Calculated properties

tetragonal Ti2N (dititanium nitride) (No. 136), B at a vacancy trap on the Ti sublattice, B next to 1 N by r²SCAN => closest B-N contact 1.54 Å, d(B–V_Ti) with the vacancy at the nearest ideal Ti site 1.31 Å